Simulation summary

At the rev-vdW-DF2 level, RhCp(CO)2 adsorbed on Rh(111) precovered with 3.8 NH per nm² (supercell area of 1.57 nm²) shows a shortest bond between an Rh atom of the adsorbate and an Rh atom of the surface of 2.65 angstrom, a minimum adsorbate–surface C–Rh distance of 1.94 angstrom, a r_max(Rh–C), adsorbate-internal bonds of 2.35 angstrom, a longest C–C bond in the adsorbed species of 1.43 angstrom and an intra-adsorbate C–O bond length of 1.19 angstrom. According to rev-vdW-DF2, Rh(C2H5)F3 adsorbed on the Al/Rh termination of RhAl(110) has a shortest bond between an Rh atom of the adsorbate and an Rh atom of the surface of 2.52 angstrom, a minimum adsorbate–surface Rh–Al distance of 3.16 angstrom, a minimum adsorbate–surface F–Al distance of 1.76 angstrom, an intra-adsorbate Rh–C bond length of 1.99 angstrom, a length of the C–C bond in the adsorbed state of 1.51 angstrom and a r_max(Rh–F), adsorbate-internal bonds of 2.33 angstrom.